Q: What does HSE give for Ca7PbO4Po4 (space group I-42m)?
A: The formation energy referenced to the P4/nmm phases of Pb2OPo and Ca2OPo is 32.10 meV atom⁻¹.